r2SCAN meta-GGA run on GdCd2 (P6/mmm), (11-20) surface, 7.4 Å film finished: surface energy = 1.07 J/m2